N12 gives KInI3 (space group R-3, rhombohedral) a hole effective mass m_h* harmonically averaged over directions of 1.001 m₀, a polycrystalline shear modulus in the Voigt-Reuss-Hill approximation of 4.24 GPa, a polycrystalline Young's modulus (Hill) of 11.26 GPa, an elastic modulus C11 of 17.27 GPa and an elastic modulus C12 of 8.29 GPa.
LDA (VWN) predicts that NTe (space group Cmcm, orthorhombic) (initially P21/c) has an electronic DOS in a window of about ±0.4 eV centered on the Fermi energy of 0.225 states/eV per atom.
r²SCAN+rVV10 predicts that V6NiP (space group P-3, trigonal) (remark: doubtful: it includes the strain energy of another functional's geometry) has an energy difference ΔE with respect to the Pm-3 ordered configuration of -20.87 meV per atom.
WC predicts that Sn (space group R-3m, rhombohedral) has an electronic DOS in a window of about ±0.2 eV centered on the Fermi energy of 0.539 states/eV per atom and a mean carrier speed at the Fermi energy of 12.76 10⁵ m/s.
DFT-HSE06 gives Sc3Pd2Ga4 (space group P-6, hexagonal) a mean atomic volume of 17.4 Å^3/atom.
DFT-PBEsol gives CsMnO2 (space group Fd-3m) a lowest q = 0 optical phonon frequency ν_opt (minus sign if imaginary) of -170.1 1/cm.
DFT-r2SCAN gives CsLuCl2Br2 (space group R3m, rhombohedral) a formation energy of -2.21 eV per atom.
optPBE-vdW predicts that Ca2Li5Al2 (space group P4/mmm) (remark: doubtful) has an electronic DOS in a window of about ±0.2 eV centered on the Fermi energy of 0.514 states/eV per atom.
DFT-r2SCAN predicts that Hf2Nb2Ge3 (space group R-3m) has a formation energy of -0.39 eV per atom.
r²SCAN+rVV10 gives KCoBr3 (space group P63/mmc) (no spin) a calculated band gap E_g of 0.00 eV.
DFT-PBEsol gives K2HfTaO6 (space group P4/mmm, tetragonal) an incompressibility of 172 GPa.
SevenNet-l3i5+D3(BJ) (machine-learned potential) predicts that AlGeNO2 (space group Imma, orthorhombic) has a formation energy of -1.33 eV per atom.